otherwise bare GaN(11-20), reaction CH3* + H* → CH4(g) (recombinative desorption) at two bonded surface atoms (Ga-CH3 and N-H), cell cross-section 1.14 nm² parallel to the surface | ωB97M-V//r2SCAN+rVV10 (remark: not checked against measurements) | overall reaction energy, products separated: 0.99 eV | reaction energy to the adsorbed products, before desorption: 0.72 eV | E_des (product): 0.26 eV
interstitial O in a-InGaZnO4 at a reduced density of 4.75 g/cm³, at a site where it rests at charge 0 as a peroxide ion, with O bonded to Ga at 1.91 Å, In at 2.21 Å, and O bonded to Zn at 2.06 Å, In at 2.22 Å, Fermi level at the conduction band minimum, against ½O2 | r2SCAN (remark: a learned potential made the glass; not checked against measurements, and a related check on crystals missed; one site in one model) | defect formation energy, q = 0: 0.71 eV | defect formation energy, q = -2: -1.29 eV
the reaction SiH3Cl* → SiH2Cl* + H* on Si-terminated C54-TiSi2(111) precovered with 10.3 Cl per nm², 1.36 nm² cell | harmonic transition-state theory on RPBE//rev-vdW-DF2 (remark: the surface itself rearranges; the layer rearranges into a lower form than its reference; the layer has a lower arrangement that the search missed; counts from the reactant's rearranged layer; the top may be too high, as its layer is in a higher form than the reactant's; may include a further rebuilding of the surface; the reactant is unbound in this method, so this means little) | 200 °C forward rate constant, log10(k/s⁻¹): -8.7 | 300 °C forward rate constant, log10(k/s⁻¹): -5.2 | 400 °C forward rate constant, log10(k/s⁻¹): -2.8
electron-impact polar dissociation of CH gas to H⁻ + C⁺ | CCSD(T)//ωB97X-D3(BJ) (remark: not checked against measurements) | reaction threshold energy from thermochemistry at 0 K: 13.90 eV
the aqueous cleavage of the Ga-N bond of Ga(OH)2(H2O)-NHGa(OH)2(H2O) (a cluster model of GaN) by two HF, 3 further explicit waters, etchant at 1 mol/L, its parts already together, a path on which the metal first binds the new group | PBE0-D3(BJ)/SMD//B3LYP-D4 (remark: this method missed its lab check; the change with temperature is unreliable; rough, as its top isn't a saddle; the metal has fewer neighbors than in many solids, so may react far more easily than its film; the metal may hold too few waters; ωB97M-V's barriers on metals are below measured ones; forms with a further bridge, which can be much lower, were left out) | decadic logarithm of the Eyring–Polanyi rate per bond in s⁻¹ at 80 °C with the pre-formed etchant complex at 1 mol dm⁻³: 3.8
rock salt AlN with Ca on 4.17% of the cation sites and Hf on 4.17% of the cation sites, stress-free, one quasi-random Al44Ca2Hf2N48 cell | LDA (remark: not checked against measurements) | unit-cell dimension a: 4.079 Å
interstitial H in the Si3N4/Si(001) interface region, 0.5 Å into Si from interface 1, 1 N bond(s) at q = +1, 1 Si bond(s) at q = -1 | TASK (remark: one site in one model; the H stays a proton, with its electrons on the stack's own atoms; its depth differs with its charge; the same calculation in HSE06 missed its lab check) | effective electron correlation energy, U_eff, of the defect in charge state 0: -0.79 eV
an antiparallel bilayer of HfSe2 midway between AbC AcB and AbC BaC stacking, under a vertical pressure of 8 GPa, sites lettered from the bottom, anions in capitals | optB86b-vdW (remark: not checked against measurements; sensitive to the choice of valence shells) | H − H(AbC AcB): 60.09 meV per unit cell | van der Waals gap (distance between facing atomic planes): 2.649 Å
tetragonal (P42/nmc) phase of Hf0.5Zr0.5O2 doped with Ca on 6.25% of cation sites, with 3.12% of the O sites vacant for charge compensation, fully relaxed, single Hf15Zr15Ca2O62 SQS | HSE06 (remark: not checked against measurements; the tetragonal cell is distorted, and is tetragonal only on average) | mean electronic dielectric constant: 4.46
BHBr2 on the (111) surface of molybdenum | r2SCAN+rVV10//rev-vdW-DF2 (remark: the same calculation in rev-vdW-DF2 missed its lab check) | surface binding energy of the adsorbate, Eb (negative if bound): -3.21 eV | formation energy w.r.t. HBr(g) + BH3(g) + H2(g): -4.77 eV
Pb3Zr5Si [P63/mcm], crystal structure from r2SCAN | PBEsol | average carrier speed at the Fermi level: 3.18 ×10⁵ m/s
MeSO3H adsorbed on amorphous Si2N2O with 1.7 NH2, 3.4 OH and 3.4 NH per nm², coverage 0.85 per nm², intact | HSE06-D3//r2SCAN+rVV10 (remark: not checked against measurements; one small patch, and a learned potential made the glass; the surface is metastable, as it has a lower form; at best metastable, as a reacted form is lower in r2SCAN+rVV10) | adsorption energy, negative when adsorption is favourable: -1.20 eV
the gas-phase dissociative electron attachment e⁻ + GeFCl → GeF⁻ + Cl | r2SCAN-D4//ωB97X-D3(BJ) (remark: not checked against measurements) | reaction threshold energy from thermochemistry at 0 K: 3.16 eV
amorphous In-Ga oxide (In:Ga = 1:5), Ga atom (with a share of the trapped electrons; neighbours O at 1.88, 1.91 and 2.07 Å; nearest metal In at 2.81 Å; 1.28 Å from the defect) at an O vacancy (charge 0; the missing O was bonded to 1 In and 3 Ga; nearest metals Ga at 1.3 Å, In at 2.2 Å, Ga at 2.4 Å, Ga at 3.0 Å and In at 3.5 Å) | r2SCAN ΔSCF (remark: not checked against measurements; a learned potential made the glass) | EB(Ga 2p) − ⟨EB(Ga 2p, defect-free film)⟩: -0.49 eV
first activated complex in the rupture of the Ge-Sn bond of the GeSn model cluster GeH3-SnH3 by the F⁻ anion in aqueous medium, 3 further explicit waters, etchant at 1 mol/L, direct path with no adduct; at this point: Ge-F forms, Ge-O forms and Ge-Sn breaks | B3LYP-D4/C-PCM | Ge-Sn bond distance (bond to the leaving group): 4.313 Å | imaginary frequency (absolute value): 58 cm⁻¹
gas-phase reaction GaH2(NH2) → GaH(NH2) + H | ωB97M-V//PBE0-D3(BJ) (remark: not checked against measurements) | enthalpy of bond dissociation at 298 K: 343.4 kJ/mol | reaction free energy at 298 K and 1 bar: 306 kJ/mol | reaction free energy at 500 K and 1 bar: 280 kJ/mol | reaction free energy at 700 K and 1 bar: 254 kJ/mol
gas-phase reaction SiHCl3 + NH3 → SiCl3(NH2) + H2 | transition-state theory on PBE0-D3(BJ) (remark: not checked against measurements; the barrier from the reactants' complex may be much higher) | log10 of the pseudo-first-order rate constant in s⁻¹ at 100 Pa of co-reactant and 200 °C: -12.9 | log10 of the pseudo-first-order rate constant in s⁻¹ at 100 Pa of co-reactant and 300 °C: -10.2 | log10 of the pseudo-first-order rate constant in s⁻¹ at 100 Pa of co-reactant and 400 °C: -8.2
diamond cubic Si [Fd-3m], Se on Si's site next to Se on Si's site, charge +2, atom: Se with 3 Si at 2.39 to 2.40 Å, part of the defect | r2SCAN ΔSCF (remark: such values missed their lab check, which had only other elements; one k-point can split like atoms by about 0.3 eV) | initial-state Se 3d binding-energy shift with respect to the Se_Si defect with charge 0: 0.14 eV
amorphous Al2O3 with 7.2 F per nm², surface O atom (bonded to 2 Al; 1.9 Å below the adsorbate-free surface's top heavy atom) beside intact adsorbed InMe3, coverage 0.90 per nm² | r2SCAN+rVV10 (remark: one small patch, and a learned potential made the glass; the surface is metastable, as it has a lower form; at best metastable, as a reacted form is lower; a bond of the surface opens) | shortest O–Al bond: 1.70 Å | longest O-Al bond distance: 1.71 Å
a 6-atom W cluster on monolayer MoTe2, lowest form found, unreacted with the surface | rev-vdW-DF2 (remark: the same calculation in r2SCAN+rVV10 missed its lab check; rests on an intact structure that is metastable against reacting with the surface) | per-atom energy with the bulk metal as zero: 3.16 eV | binding energy per atom relative to free atoms (positive = bound): 5.57 eV | E_frag (4 + 2 atoms, fragments adsorbed): 6.08 eV | E_frag (3 + 3 atoms, fragments adsorbed): 6.71 eV
reaction Ir(chd)* → Ir* + chd* on Ir(211), chd: 1,3-cyclohexadiene | harmonic transition-state theory on r2SCAN+rVV10//rev-vdW-DF2 (remark: the same calculation in rev-vdW-DF2 missed its lab check on barriers; the barrier may be far too high, as the path may not begin at the reactant's lowest pose; DFT didn't follow the whole path) | 200 °C forward rate constant, log10(k/s⁻¹): 3.0 | 300 °C forward rate constant, log10(k/s⁻¹): 4.9 | 400 °C forward rate constant, log10(k/s⁻¹): 6.2 | common logarithm of the rate constant of the back reaction in s⁻¹ per site, at 300 °C and unit coverages: 3.8
B- and P-doped silica glass with B:P:Si = 3:2:14 (simulated as Si28B6P4O75), reaction B-O + H2O → B-OH + H-O of one molecule with one B-O bond, at a single typical bond 1.35 Å long, where the attacked boron has 3 B–O bonds and the leaving oxygen has 1 O–B and 1 O–Si bonds 142° apart | r2SCAN+rVV10 (remark: this method missed its lab check on reaction energies; the glass is a bond-switching model) | energy of the product minus that of the free molecule plus the empty glass: -0.25 eV
gaseous NiCl2(thf), name: dichloro(tetrahydrofuran)nickel | r2SCAN-D4//ωB97X-D3(BJ) (remark: the singlet is spin-contaminated, so the true gap is probably about twice this) | singlet energy relative to the triplet (without ZPE): 0.60 eV
bare Ru(0001) versus 4H-SiC(0001), with one H on each top Si atom, initial uptake of bis(ethylcyclopentadienyl)ruthenium after the inhibitor aniline (100 Pa; a full layer wherever it stays), precursor at 10 Pa | transition-state theory on r2SCAN+rVV10 (no better than guessing on published processes) (remark: this method missed its lab check on sticking probabilities; first steps on ideal surfaces, not a film's selectivity; this approach missed its lab check on selectivity; uptake on H-terminated SiC is rough; uptake on Ru(0001) may be too high) | log10 of the uptake rate on Ru(0001) over that on H-terminated SiC (150 °C): 38.4 | log10 of the uptake rate on Ru(0001) over that on H-terminated SiC (250 °C): 31.9 | log10 of the uptake rate on Ru(0001) over that on H-terminated SiC (350 °C): 27.4
Co [P63/mmc], under a constant hydrostatic pressure of 4 GPa, in tension along [2-1-10], other stresses relaxed, stress and strain counted from the hydrostatic state | PBEsol | volume change at 10% tensile strain: 2.8 %
AlN(0001) with θ(NH2) = 0.75 and θ(NH3) = 0.25 per top-layer Al atom, reaction Hacac → C5H7O2* + H* (Hacac = acetylacetone (enol)), cell footprint 1.00 nm² | ωB97M-V//r2SCAN+rVV10 (remark: not checked against measurements; the polar slab has an unscreened field) | adsorbed-product state energy with respect to the isolated reactants: -0.56 eV
a-Si3N4 surface bearing 4.3 NH2 groups and 4.3 NH groups per nm², reaction RuO4 → RuO4* (in which the surface's Si-N bond parts) at a full inhibitor layer of benzenethiol (bound by PhSH + NH2* → C6H5S* + NH3; 3.4 per nm²), less one molecule per cell,, supercell area 1.16 nm², p_gas = 10 Pa | transition-state theory on HSE06-D3(BJ)//r2SCAN+rVV10 (remark: not checked against measurements; a higher saddle may lie on the way; from a constrained structure, not a true saddle; its edge-sharing tetrahedra may be unusually reactive; one patch of a glass that a learned potential made; the slab has a lower form; with estimated vibrations) | log10[k(250 °C)/s⁻¹] for the adsorbed precursor state reacting: -8.0
slab model of the orthorhombic Pca21 HfO2 (011) surface (free-standing, 8 cation layers), polar axis along c, 5 H2O adsorbed on each surface per 37 Å² cell | r2SCAN+rVV10 (remark: not checked against measurements) | effective coordination number (ECoN) of cation layer 7 from the positive polar face: 6.7 | effective coordination number (ECoN) of cation layer 8 from the positive polar face: 6.5
the gas-phase reaction CF2CCHC(CF2)OH → CF2CCC(CF2)OH + H | a collision-limit estimate on CCSD(T)//PBE0-D3(BJ) with Lindemann falloff (remark: not checked against measurements) | log10 of the upper limit to the rate constant in s⁻¹ at 300 °C in 100 Pa of N2: -17.2
polar orthorhombic (Pca21) HfO2 with Mg on 3.12% of the cation sites and compensating vacancies on 1.56% of the O sites, (111) film at 0% biaxial strain, one quasi-random Hf31MgO63 cell, uniform polarization reversal with oxygen crossing the cation planes, through Pbcm | r2SCAN (remark: the same calculation in r2SCAN+rVV10 missed its lab check; real films switch at far lower fields) | forward intrinsic coercive field (maximum-slope estimate from the switching path): 18.7 MV/cm | intrinsic Ec from the steepest slope of the path (backward): 18.0 MV/cm
P63mc ZnO containing 2.6×10²¹ cm⁻³ of Be_Zn substitutional defects (6.25% of Zn sites), neutral dopants arranged periodically, fixed undoped r2SCAN cell, without spin-orbit interaction | r2SCAN (remark: the same calculation in HSE06 missed its lab check) | calculated doped-minus-undoped band gap difference using the host-like band edges: 0.116 eV
polar orthorhombic Hf0.5Zr0.5O2 (space group 29) with cation-site Sc at 6.25% and compensating O vacancies on 1.56% of the O sublattice, coherent with the (111) plane of the polar phase at +2% biaxial strain, in its own most stable orientation, one SQS supercell (Hf15Zr15Sc2O63) | r2SCAN (remark: not checked against measurements) | smallest pseudocubic lattice constant: 5.088 Å | intermediate pseudocubic lattice parameter: 5.125 Å | longest edge of the pseudocubic cell: 5.301 Å